Calculated properties

monoclinic ordered Ga₀.₆Al₀.₂In₀.₂As₀.₂Sb₀.₈ in No. 8 by PBEsol → energy relative to the composition-weighted average of Ga₃Al₂AsSb₄ and Ga₃In₂AsSb₄ in their Cm forms -0.233 meV per atom